Computed values

1. MgTi3N4 (Pm-3m): PBEsol shear modulus G 205 GPa, elastic modulus 491 GPa
2. BaSrV2O6 (P63/mmc): r2SCAN shear modulus G 68 GPa, elastic modulus 175 GPa
3. β-niobium(V) oxynitride: r2SCAN shear modulus G 124 GPa, elastic modulus 321 GPa
4. CaSn₄Te₅ (P4/mmm): r²SCAN+rVV10 shear modulus G 28 GPa, elastic modulus 70 GPa
5. Ca2Cu3Zn14 (R-3m): r2SCAN shear modulus G 48 GPa, elastic modulus 123 GPa
6. Cs4HgCdSn2 (P-1): r²SCAN+rVV10 shear modulus G 4 GPa, elastic modulus 11 GPa
7. LaOSe (P2₁/c): r2SCAN shear modulus G 32 GPa, elastic modulus 84 GPa
8. h-MnScO₃: r²SCAN+U shear modulus G 78 GPa, elastic modulus 207 GPa
9. Be₃Sn₂P₄Se (F222): r2SCAN shear modulus G 54 GPa, elastic modulus 132 GPa
10. NaBa₂SrTi₂Ta₂O₁₂ (P4̄m2): r2SCAN shear modulus G 113 GPa, elastic modulus 283 GPa
11. Hg13Cd2As8Cl12 (P21/c): r²SCAN+rVV10 shear modulus G 15 GPa, elastic modulus 40 GPa
12. GaV(BO₃)₂ (R3̄): r2SCAN shear modulus G 108 GPa, elastic modulus 277 GPa
13. Os2PoTe3 (R-3): r²SCAN+rVV10 shear modulus G 93 GPa, elastic modulus 228 GPa
14. TaSn₂ (P6₂22): r2SCAN shear modulus G 74 GPa, elastic modulus 186 GPa
15. CmTiMoO6 (Pna21): r²SCAN+U shear modulus G 83 GPa, elastic modulus 214 GPa
16. Ag₃Cd₂In (P3̄m1): r2SCAN shear modulus G 19 GPa, elastic modulus 52 GPa
17. HfRe₂B (Cmcm): r2SCAN shear modulus G 152 GPa, elastic modulus 386 GPa
18. Th₂Pt₂Au₂InSn (P3̄m1): PBEsol shear modulus G 34 GPa, elastic modulus 95 GPa
19. MgBe₄Se₅ (I4̄): r²SCAN+rVV10 shear modulus G 43 GPa, elastic modulus 107 GPa
20. Li6Os8Rh7 (P-3m1): r2SCAN shear modulus G 84 GPa, elastic modulus 217 GPa
21. Sc₃BN (Cmcm): r2SCAN shear modulus G 86 GPa, elastic modulus 210 GPa
22. Si7S4 (I-42m): r2SCAN shear modulus G 30 GPa, elastic modulus 75 GPa
23. TlPbZrTaO₆ (R3m): r2SCAN shear modulus G 61 GPa, elastic modulus 161 GPa
24. Sr₃Ca₂Ge (P4₁32): r2SCAN shear modulus G 6 GPa, elastic modulus 16 GPa
25. Ni₃PtZn₄ (I4/mmm): r2SCAN shear modulus G 72 GPa, elastic modulus 191 GPa
26. LaRh₃O₆ (Cmmm): r2SCAN shear modulus G 70 GPa, elastic modulus 189 GPa
27. Ti₇WN₈ (Fm3̄m): PBEsol shear modulus G 192 GPa, elastic modulus 478 GPa
28. zircon scandium orthovanadate: r²SCAN+rVV10 shear modulus G 50 GPa, elastic modulus 138 GPa
29. KTeOF3 (P21): r2SCAN shear modulus G 7 GPa, elastic modulus 19 GPa
30. Mg₂SnN (Pbcm): r2SCAN shear modulus G 26 GPa, elastic modulus 70 GPa
31. PbGe3O8 (Cmmm): r2SCAN shear modulus G 108 GPa, elastic modulus 278 GPa
32. La₉Cu₄Pd₅O₁₈ (P4/mmm): r2SCAN shear modulus G 51 GPa, elastic modulus 136 GPa